Computed values

Formula	Space group	Functional	Volume [Å3/atom]
GaInCu2Co2	P-6m2	PET-OMat-S (machine-learned potential)	13.6